[PW6B95-D3(BJ)//ωB97X-D3(BJ)] gas-phase ligand-exchange reaction MoI4 + SiH2Cl2 → MoClI3 + SiH2ClI (remark: not checked against measurements): activation enthalpy at 298 K (from separated reactants, triplet path) = 72.7 kJ/mol